Calculated properties

r2SCAN predicts that Mg4ZnO5 in Immm (-1% biaxial strain in the (010) plane) has a volume of 9.2 Å³ per atom.

LDA predicts that Hg3ZnSeTe3 in Pm has a volume of 29.8 Å³ per atom.

PET-OMAD-S (machine-learned potential) predicts that Ga3N2As in P3m1 has a volume of 14.6 Å³ per atom.

PBEsol predicts that BaPdZn2 in R-3m has a volume of 23.3 Å³ per atom.

r²SCAN-L predicts that VSi in Pnma has a volume of 13.0 Å³ per atom.

r2SCAN gives SrSn4Se5 in Immm a volume of 28.2 Å³ per atom.

r²SCAN+rVV10 gives BaRh2Sn2 in I4/mmm a volume of 23.8 Å³ per atom.

BEEF-vdW predicts that V6CN2 in P312 has a volume of 10.7 Å³ per atom.

r²SCAN+D4 predicts that LaSeCl in Pnma has a volume of 25.2 Å³ per atom.

LDA gives SrAuO2 in R-3m a volume of 18.7 Å³ per atom.

r2SCAN gives LaTi2Ga2 in I4/mmm a volume of 21.4 Å³ per atom.

PBEsol predicts that Zr3C2 in P-3m1 (+1.5% equibiaxial strain in (11-20)) has a volume of 15.6 Å³ per atom.